First-principles data

amorphous InGaZnO$_4$, O atom (neighbours Ga at 1.84 Å (which has 4 O), Ga at 1.85 Å (4 O), In at 2.21 Å (6 O)), undefected host, quenched structure no. 8, broadening width 1 eV, energies corrected to reproduce the experimental peak in ZnO
functional: r²SCAN with a full core hole
remark: such values missed their lab check; a learned potential made the glass
onset of the O K-edge absorption (where the cross-section reaches 0.25 Mb): 532.55 eV
centroid of the O K-edge absorption (over 528 to 548 eV): 538.36 eV
peak energy of the O K-edge absorption (1st of 2 peaks): 534.9 eV
peak energy of the O K-edge absorption (2nd of 2 peaks): 545.6 eV